Simulation summary

Q: What does ωB97M-V/SMD//B3LYP-D4 give for the intermediate in the aqueous cleavage of the Ge-Ge bond of GeH2(GeH3)-GeH3 (a cluster model of germanium) by water (6 further explicit waters, in pure water, direct path with no adduct; at this point: with the bond broken and a new group on the center)?
A: The q_IAO(central Ge) is 0.67 e, the IAO partial charge of the leaving germanium atom is -0.28 e and the Wiberg bond index of the newly formed Ge–O bond is 0.60.

Task: estimate the ωB97M-V/SMD//B3LYP-D4 result for the aqueous cleavage of the Si-Si bond of Si(OH)3-Si(OH)3 (a cluster model of silicon) by water (associative mechanism, in pure water, 3 extra water molecules treated explicitly) (remark: this method missed its lab check; in ωB97M-V/SMD it lies below a neighboring minimum, so is no barrier from that side).
Answer: relative Gibbs free energy of TS1 (Si-O bond forming and 2 H transfers, 25 °C, separated reactants set to zero) 82.9 kJ/mol

Q: What does DFT-HSE06 give for a defect pair of a nitrogen-for-oxygen substitution and a nitrogen-for-oxygen substitution in baddeleyite (ZrO2) (charge -1, spin 1/2, on the O site with 4 Zr at a mean 2.21 Å and the O site with 4 Zr at a mean 2.21 Å, about Ci symmetry, nucleus: O with 4 Zr at 2.15 to 2.26 Å, 2.73 Å from the atom with the most spin, mean of 2 alike) (remark: this charge is never the stable one)?
A: The a_iso(¹⁷O) is -0.90 MHz, the anisotropic part b of the ¹⁷O hyperfine interaction (A∥ = a_iso + 2b) is -1.14 MHz, the electric quadrupole interaction constant eQV_zz/h of O-17 is -0.73 MHz, the η_EFG is 0.63, the Voronoi spin population of the atom is 0.004 electrons and the p contribution to the site's PAW-sphere spin magnetisation is 0.005 electrons.

Task: estimate the r2SCAN on HSE06 geometries result for a defect pair of a gallium-for-aluminum substitution and a calcium-for-aluminum substitution in α-Al2O3 (space group R-3c) (charge 0, spin 1/2, about C1 symmetry, nucleus: Al with 6 O at 1.85 to 1.97 Å, 1.87 Å from the atom with the most spin) (remark: the isotropic part lacks core polarization).
Answer: a_iso(²⁷Al) -13.4 MHz and ²⁷Al dipolar hyperfine coupling b (A∥ = a_iso + 2b) 0.67 MHz

Q: What does LAK on r2SCAN geometries give for an H atom (neighbours In at 1.87 Å (which has 5 O), In at 1.97 Å (5 O); nearest O at 2.55 and 2.71 Å) at an O vacancy holding one H (charge +1; as H on metal; the missing O was bonded to 2 In and 1 Ga; nearest metals In at 1.9 Å, In at 2.1 Å, Ga at 2.7 Å, Ga at 3.1 Å and Ga at 3.4 Å) in non-crystalline In–Ga–Zn oxide with [In]:[Ga]:[Zn] = 3:2:1 (remark: such values missed their lab check, which had only other elements; a learned potential made the glass)?
A: The ²H quadrupole coupling C_Q (eQV_zz/h) is 0.063 MHz and the quadrupolar asymmetry is 0.18.

Q: What does LAK on r2SCAN geometries give for bulk AlP (F-43m) in which 3.12% of the aluminum sites are occupied by carbon (impurity density 7.6×10²⁰ cm⁻³) (neutral dopants in a periodic supercell, undoped r2SCAN lattice parameters, without SOC) (remark: not checked against measurements)?
A: The mag. moment/dopant is 0.95 Bohr magnetons, the atom-resolved magnetic moment M(C) is 0.13 Bohr magnetons and the magnetic moment on the neighbours of C is 0.18 Bohr magnetons.

Q: What does PBEsol on HSE06 geometries give for a defect pair of a titanium-for-aluminum substitution and a hafnium-for-aluminum substitution in wurtzite AlN (charge +1, spin 1/2, about Cs symmetry, nucleus: Al with 4 N at 1.88 to 1.93 Å, 2.99 Å from the atom with the most spin)?
A: The aluminum-27 nuclear quadrupole coupling eQV_zz/h is 4.24 MHz and the Voronoi spin population of the atom is 0.011 electrons.

Task: estimate the DFT-r2SCAN result for an O atom (bonded to 3 Ga; 3.02 Å from the defect) at an O vacancy (charge +2; the missing O was bonded to 2 Ga and 1 Zn; nearest metals Zn at 2.0 Å, Ga at 2.3 Å, Ga at 2.6 Å, In at 3.0 Å and Ga at 3.7 Å) in non-crystalline In–Ga–Zn oxide with [In]:[Ga]:[Zn] = 1:4:1 (remark: such values missed their lab check; a learned potential made the glass; includes a lasting rearrangement of the glass).
Answer: ¹⁷O quadrupole coupling constant (C_Q) 4.08 MHz and quadrupolar asymmetry 0.48

Task: estimate the LAK on r2SCAN geometries result for an O atom (bonded to 1 In, 1 Ga and 1 Zn; 2.66 Å from the defect) at an O vacancy (charge +2; the missing O was bonded to 1 In and 2 Zn; nearest metals Zn at 2.0 Å, In at 2.2 Å, Zn at 2.4 Å, Ga at 2.7 Å and Ga at 2.7 Å) in amorphous-phase InGaZnO4 (remark: such values missed their lab check; a learned potential made the glass).
Answer: ¹⁷O quadrupole coupling constant (C_Q) 5.41 MHz

Task: estimate the HSE06 on r2SCAN geometries result for an O atom (bonded to 2 Ga and 1 Zn; 2.91 Å from the defect) at an O vacancy (charge 0; the missing O was bonded to 2 Ga and 1 Zn; nearest metals Zn at 1.5 Å, Ga at 1.6 Å, Ga at 2.5 Å, Zn at 3.0 Å and Ga at 3.3 Å) in amorphous Ga-Zn oxide (Ga:Zn = 1:1) (remark: such values missed their lab check; a learned potential made the glass).
Answer: ¹⁷O quadrupole coupling constant (C_Q) 4.65 MHz

Task: estimate the r2SCAN-D4/SMD//B3LYP-D4 result for the aqueous cleavage of the Si-O bond of Si(OH)F2-OSiH3 (a cluster model of SiO2) by acid hydrolysis with H3O⁺ (6 further explicit waters, etchant at 1 mol/L, associative path) (remark: this method missed its lab check; probably too high, as the hydronium must stay beside the bond).
Answer: largest free energy barrier at 25 °C measured from the reactants or any preceding minimum 50.3 kJ/mol and common logarithm of the transition-state theory (TST) rate per bond per second in 1 molar etchant at 25 °C 4.0

Q: What does DFT-r2SCAN give for In on Al's site near the interface of Al2O3 on As-terminated In0.5Ga0.5As(001) (1.3 Å into the amorphous Al2O3 from interface 1, the upper As-terminated (001) face of In0.5Ga0.5As against Al2O3, at a site bonded to 4 O, Fermi level at the VBM of In0.5Ga0.5As, against tetragonal In and fcc Al) (remark: one site in one model; not checked against measurements)?
A: The ΔEf, charge state 0 is 2.81 eV.

Q: What does a collision-limit estimate on ωB97M-V//PBE0-D3(BJ) give for the gas-phase reaction Hf(CF3)(OMe)3 → Hf(OMe)3 + CF3 (remark: not checked against measurements)?
A: The upper-bound log10 k(p→∞) at 200 °C, with k in s⁻¹ is -18.0, the upper-bound log10 k(p→∞) at 300 °C, with k in s⁻¹ is -11.4 and the upper-bound log10 k(p→∞) at 400 °C, with k in s⁻¹ is -6.7.

Task: estimate the DFT-PBEsol result for the band of the bend of OH bonded to Si (mixed with the Si-O stretch of OH bonded to Si; the 4th highest in wavenumber of 4 such; one mode per cell) at the reacting site after the step O-Ru(C5H5)* + HCOOH → O-Ru(O2CH)* + CpH (earlier: RuCp2 binds at O-H and loses Cp as CpH) on Q³ α-cristobalite SiO2(101) surface (4.9 SiOH nm⁻²) (A_cell = 1.6 nm²) (remark: not checked against measurements; the product may have lower forms).
Answer: infrared band strength per cell for out-of-plane polarisation 41 km/mol

Q: What does DD-r2SCAN give for a defect pair of a carbon-for-nitrogen substitution and a boron-for-silicon substitution in beta-Si3N4 (nitrogen site having 3 silicon neighbours, mean distance 1.74 Å, excess of spin-up over spin-down worth 1 μB at charge -1 and 0 μB at charge -2, charge -1 relaxed to a metastable form) (remark: the pair isn't bound at some charges; such barriers missed their lab check, and real ones can be far lower)?
A: The electron capture barrier Eb (classical, CCD, initial charge state q = -1) is 1.96 eV and the Marcus-theory energy barrier to electron capture, initial charge -1 is 1.72 eV.

Q: What does r2SCAN+rVV10//rev-vdW-DF2 give for Ni(EtCp)2 adsorbed on Al/Ni-terminated NiAl(110) precovered with 21.9 Ni per nm² (1.64 nm² cell) (remark: the same calculation in rev-vdW-DF2 missed its lab check on clean surfaces; may include the slab's own magnetism; the program warned about an electronic state; it binds differently on the clean surface)?
A: The adsorption energy penalty vs. the clean surface (positive = weaker binding) is -1.15 eV.

Task: estimate the DFT (LDA) result for the RP-type layered perovskite Ca4Hf3O10 (coherent (001) film at 0% biaxial strain, one P21/c domain, ideal R-P cell axes chosen so that a ≤ b, 0 K, strain held constant) (remark: not checked against measurements; the Ruddlesden-Popper cell can't hold tilts that may lower it).
Answer: smallest principal static dielectric constant εs,min 20.7, intermediate principal component of the diagonalized static dielectric tensor 24.2 and largest principal static dielectric constant 25.3

Q: What does DFT-HSE06 give for a substitutional H on an O site in amorphous indium silicon oxide (In/Si = 14/1) (averaged over sites, Fermi level at EC, chemical potentials from ½O2 and ½H2) (remark: a learned potential made the glass; not checked against measurements)?
A: The ΔEf (charge +1) is 2.62 eV.

Q: What does ωB97M-V//r2SCAN+rVV10 give for InMe3 adsorbed on 4H-SiC(000-1), with one H on each top C atom (not dissociated, surface concentration 1.02E14 cm-2) (remark: not checked against measurements)?
A: The energy of adsorption, negative when adsorption is favorable is -0.59 eV.

Task: estimate the HSE06 on r2SCAN geometries result for an O atom (bonded to 3 In; 2.66 Å from the defect) at an O vacancy holding two H (charge 0; as two H on metals; the missing O was bonded to 4 In; nearest metals In at 2.0 Å, In at 2.2 Å, In at 2.3 Å, In at 2.4 Å and In at 3.3 Å) in amorphous In2O3 (remark: such values missed their lab check; a learned potential made the glass).
Answer: ¹⁷O quadrupole coupling constant (C_Q) 5.38 MHz

Task: estimate the r2SCAN on HSE06 geometries result for Ni on Mg's site in MgO (space group Fm-3m) (charge -1, spin 1/2, about D2h symmetry, nucleus: O with 5 Mg at 1.99 to 2.09 Å and 1 Ni at 2.23 Å, 2.23 Å from the atom with the most spin, mean of 2 alike).
Answer: electric quadrupole interaction constant eQV_zz/h of O-17 -0.30 MHz and Voronoi spin population of the atom 0.008 electrons

Task: estimate the PBEsol on rescaled r2SCAN geometries result for interstitial H paired with interstitial O in AlRu (space group Pm-3m) (CsCl prototype, 108-site cell, d = 2.42 Å, non-overlapping host neighbour shells, H neighbours: 2 Ru + 2 Al, O neighbours: 2 Al + 2 Ru) (remark: not checked against measurements).
Answer: binding energy (positive for attraction) -0.211 eV

Task: estimate the DFT-r2SCAN result for an N dangling bond (backed by three Ga) with added F near the interface of Si3N4 on the polar faces of Al0.25Ga0.75N (1.0 Å into the Al0.25Ga0.75N from interface 2, the N face, (000-1), of Al0.25Ga0.75N against Si3N4) (remark: one site in one model; the site was built around H, so may be tight; a lower structure may be missing; the passivant doesn't stay bonded at the defect; the defect moves or rebonds away from this site; its depth differs with its charge; not checked against measurements).
Answer: binding energy (positive if bound) relative to interstitial F 6.0 Å into the Al0.25Ga0.75N, Fermi level at mid-gap of Al0.25Ga0.75N 1.18 eV and Eb (positive = bound) vs. F_i at 6.0 Å depth in Al0.25Ga0.75N, EF = E_CBM of Al0.25Ga0.75N 1.05 eV

Task: estimate the PBEsol ΔSCF on HSE06 geometries result for an O atom (bonded to 1 Hf at 1.92 Å and 1 Zr at 1.97 Å with an angle of 118°; 2.6 Å from the defect's centre; 0.4 Å into the orthorhombic Hf0.5Zr0.5O2 from the interface) at an O vacancy (charge -2; 3.0 Å into the orthorhombic Hf0.5Zr0.5O2 from the interface) in a stack of orthorhombic Hf0.5Zr0.5O2(100) film on an amorphous SiO2 substrate (remark: atoms' shifts narrowly missed their lab check; one small model of the interface; the alloy is an ordered stand-in).
Answer: O 1s chemical shift relative to the same atom in the absence of the defect -0.74 eV, initial-state O 1s binding energy shift relative to the same atom in the defect-free structure -0.53 eV and core-hole screening contribution to the O 1s shift with respect to the same atom in the absence of the defect -0.21 eV

Task: estimate the RPBE result for hydrogen diffusion along the coincidence-site-lattice interface between aluminum (111) and titanium-terminated TiN(111) (periodic interface cell with 13:12 surface cells, 16.1° between the lattices, TiN strain -1.7% × -1.7%) (remark: the same calculation in r2SCAN missed its lab check; an idealized interface).
Answer: Ea along [-101], with any defect formation energy included 0.39 eV, Ea along [1-21], with any defect formation energy included 0.39 eV, change in diffusion activation energy from bulk to boundary (direction of lowest activation energy) 0.21 eV and activation energy of the triple product sδD_gb minus that of bulk diffusion (easiest direction) -0.39 eV

Task: estimate the RPBE on rescaled rev-vdW-DF2 geometries result for the Si-terminated tetragonal MoSi2(112) surface with one Si atom at 2.5 Å depth replaced by Ir (remark: the same calculation in rev-vdW-DF2 missed its lab check on pure metals).
Answer: E_f(Ir_Si) with respect to solid Ir and Si 1.72 eV and solute segregation energy (zero at the corresponding site 4.4 Å deep, negative where this site is more stable) -0.84 eV

Task: estimate the DFT-r2SCAN result for Cr on B's site in BN (space group F-43m) (net spin 3 μB at charge 0 and 4 μB at charge -1) (remark: this method missed its lab check).
Answer: trap level Et − Ev (0/−) 3.90 eV and trap depth Ec − Et (0/−) 1.10 eV

Task: estimate the rev-vdW-DF2 result for the sublimation Mg2(C9H20NSi)4(s) → Mg2(C9H20NSi)4(g) (C9H20NSi has SMILES C[Si](C)(C)[N-]C1CCCCC1) (molecular crystal, space group P-1, 1 formula unit per primitive cell) (remark: this method missed its lab check on differences between like compounds; probably too high, as the crystal has no thermal expansion or disorder; a very soft mode may overstate the entropy and pressure).
Answer: molar sublimation entropy Δ_subS_m(298 K, 1 bar) 292 J/(mol K)

Q: What does r2SCAN with semicore states give for an O atom (bonded to 1 Ga and 2 Zn at 1.87 to 1.92 Å) in a-Ga-Zn-O (cation ratio Ga:Zn = 1:2) (defect-free, melt-quenched sample 5) (remark: such values missed their lab check; a learned potential made the glass)?
A: The ¹⁷O quadrupole coupling constant (C_Q) is 4.68 MHz.

Q: What does LAK ΔSCF on r2SCAN geometries give for a Zn atom (with a share of the trapped electrons; neighbours O at 2.03, 2.04 and 2.13 Å; nearest metal Zn at 2.61 Å; 2.01 Å from the defect) at an O vacancy holding one H (charge -1; as H on metal; the missing O was bonded to 4 Zn; nearest metals Zn at 1.9 Å, Zn at 2.0 Å, Zn at 2.1 Å, Zn at 2.2 Å and Zn at 3.4 Å) in a-Ga-Zn-O (cation ratio Ga:Zn = 1:5) (remark: not checked against measurements; a learned potential made the glass; it may ionize in a larger cell; metals trap two of the electrons, and in HSE06 such forms are almost never as stable as charge +1; without the cell's charged background, about 0.2 eV higher per unit of positive charge)?
A: The Zn 2p BE shift vs. mean Zn BE of the defect-free film is -0.44 eV.

Task: estimate the DFT-HSE06 result for a defect pair of a nitrogen-for-oxygen substitution and a chlorine-for-oxygen substitution in β-Ga2O3 (space group C2/m) (charge +1, spin 1/2, on the O site with 3 Ga at a mean 1.91 Å and the O site with 3 Ga at a mean 1.87 Å, about C1 symmetry, nucleus: Cl with 3 Ga at 2.28 to 2.41 Å, part of the defect, 3.15 Å from the atom with the most spin) (remark: the isotropic part lacks core polarization; in a test radical the isotropic part was over 25% off the all-electron value).
Answer: a_iso(³⁵Cl) -0.03 MHz and b(³⁵Cl) (with A∥ = a + 2b) 1.35 MHz

Q: What does r2SCAN ΔSCF on r2SCAN+rVV10 geometries give for an N atom (bonded to H, C and Si, and to Si of the surface) of intact adsorbed SiH2(NHtBu)2 on bare Si(100), with buckled dimers (p(2×2)) (coverage 0.42 per nm²) (remark: not checked against measurements; at best metastable, as a reacted form is lower)?
A: The core-level N 1s binding-energy shift (relative to N bonded to H, C and Si in gaseous SiH2(NHtBu)2) is 1.15 eV, the initial-state part of the N 1s shift (relative to N bonded to H, C and Si in gaseous SiH2(NHtBu)2) is 3.36 eV and the final-state (screening) part of the N 1s shift (relative to N bonded to H, C and Si in gaseous SiH2(NHtBu)2) is -2.21 eV.